[r2SCAN+U, with HSE06's ε∞] FeInF5 (space group C2/c): frequency of the highest optical mode at the Γ point (LO–TO splitting included) = 649 1/cm, static birefringence = 0.98
[HSE06] YNb3O6 (space group P-62m): calculated SOC-corrected band gap = 1.89 eV, energy relative to competing phases = -47 meV atom⁻¹
[r2SCAN] YNiSi2 (space group Cmcm), (001) surface plane, no spin: surface energy per unit area = 1.5 J m-2
[r2SCAN+rVV10] Y2ZnGaGeAsO2 (space group R3m): calculated direct band gap = 0.51 eV
[HSE06] LaHS (space group P63/mmc): calculated band gap = 3.1 eV
[r2SCAN+U] Ni2Ge3O8 (space group C2/m) (remark: without scattering by spins): κ_L along a at room temperature (BTE, r2SCAN+U) = 13.70 W/(m K), lattice contribution to the thermal conductivity along b at room temperature (Peierls–Boltzmann equation, r2SCAN with a Hubbard U correction) = 19.00 W/(m K), phonon thermal conductivity in the c direction at room temperature from the BTE with r2SCAN+U force constants = 22.64 W/(m K), r2SCAN+U Boltzmann-transport lattice thermal conductivity κ_l along the highest-κ direction at room temperature = 23.02 W/(m K), κ_l,avg (300 K, isotopically pure, BTE, r²SCAN+U) = 18.95 W/(m K)
[r2SCAN+rVV10] MgAlSbTe (space group Pmn21): magnetic moment = 0.0 μB per atom
[r2SCAN+rVV10] W3TeSe4S (space group Cm): bulk modulus = 49 GPa
[r2SCAN] potassium iodate (space group R3c): hydrostatic piezoelectric coefficient d_h = 47.0 pC/N, largest shear piezoelectric strain constant = 65.9 pC/N, k²_max (thickness-shear mode) = 20.3 %
[r2SCAN+rVV10] Au3SbS3 (space group R3c), (11-20) surface plane: surface energy per unit area = 0.6 J m-2
[r2SCAN] VMo2C2 (space group R-3m): bulk modulus = 293 GPa
[r2SCAN+rVV10] CaI2 (space group P-3m1), temperature: 300: lattice thermal conductivity along the c axis at room temperature (BTE, r2SCAN) = 0.71 W/(m K)
[Ziman's formula (on r2SCAN's electron-phonon coupling, with PBEsol's spin-orbit correction)] Sc2SbTe (space group Pmma), spin-orbit: if heavy: relative increase in electron-phonon resistivity with temperature at room temperature in r²SCAN (spin-orbit correction included, if any) = 0.371 % per K
[PBEsol] ScRu2Sb (space group Fm-3m): elastic shear modulus = 113 GPa, tensile modulus = 285 GPa
[r2SCAN] NaBa4Ga2B8O18Br3 (space group P42nm) (remark: without LO-TO splitting): highest phonon wavenumber at q = 0 (without LO–TO splitting) = 1431 1/cm
[r2SCAN] MoSi2-type FeAl2 (space group I4/mmm): enthalpy of formation = -0.3 eV/atom [expt.: FeAl2 (P-1): formation enthalpy -18.9 kcal/mol (298 K)]
[r2SCAN] K4MgBi2 (space group R-3m), (10-11) surface plane: surface energy per unit area = 0.2 J m-2
[r2SCAN] K5Te (space group Pmmn), (031) surface plane (remark: perhaps lowered by a distortion): surface energy per unit area = 0.1 J m-2
[PBE0] Sr2GaNbO6 (space group Fm-3m): enthalpy of formation = -2.8 eV/atom
[r2SCAN] Ta3C2H (space group R3m), (01-15) surface plane: surface energy per unit area = 1.7 J m-2
[Boltzmann equation in PET-OMat, on a structure that the potential relaxed and DFT didn't] TlNdTe2 (space group R-3m), temperature: 300: wave-like tunneling fraction of κ_L at room temperature from the Boltzmann transport equation with a machine learning potential = 10.66 %, proportion of heat-carrying phonon scattering due to 4-phonon interactions at room temperature (Peierls-Boltzmann equation, machine-learning force field) = 23.5 %, mean free path above which phonons carry half of the heat at room temperature (Boltzmann transport, machine-learned potential) = 9.6 nm, phonon thermal conductivity along a at room temperature from the BTE with MLIP force constants = 0.75 W/(m K), phononic thermal conductivity κ_ph parallel to the crystallographic b axis at room temperature from the BTE with a machine learning potential (MLP) = 0.75 W/(m K), lattice contribution to the c-axis thermal conductivity at room temperature from Boltzmann transport theory with a machine learning potential (MLP) = 0.60 W/(m K)
[isotropic Eliashberg theory in r2SCAN] Nb6PbTe (space group P4/nmm): superconducting critical temperature T_c from the isotropic Eliashberg equations = 3.7 K
[r2SCAN+rVV10] In3AsSe3 (space group Cm): magnetic moment = 0.0 μB per atom
[r2SCAN] Sn3W2O9 (space group P-1): volume per atom = 20 Å³ per atom
[HSE06] NaTl2ScF6 (space group Fm-3m): calculated band gap = 5.7 eV
[Boltzmann equation in r2SCAN+U] Mg4NiO5 (space group R-3m), temperature: 300: average frequency-normalised phonon broadening at room temperature from r2SCAN+U Boltzmann transport calculations = 0.86 %, coherence fraction κ_C/κ_L at room temperature (r2SCAN+U, BTE) = 2.52 %
[r2SCAN+U] CuCdO2 (space group P4/mmm): bulk modulus = 154 GPa
[PBEsol] Zn2HfSnN4 (space group Pc): mass density = 7.55 g/cm³, energy relative to competing phases = 51 meV atom⁻¹
[r2SCAN] Y3BiO6 (space group R-3): max. principal κ_L (300 K, BTE, r2SCAN) = 3.34 W/(m K)
[the bands' velocities (r2SCAN, with PBEsol's spin-orbit correction)] Mg4IrPd (space group I422), spin-orbit: if heavy: plasma frequency ω_p (r²SCAN, with any spin-orbit correction) = 5.41 eV
[r2SCAN+rVV10] Ag6Sn3Ge4Si3P12 (space group R3), (01-12) surface plane (remark: may be polar): surface energy per unit area = 1.0 J m-2
[r2SCAN+rVV10] AgCuHgSiTe4 (space group I-4): bulk modulus = 52 GPa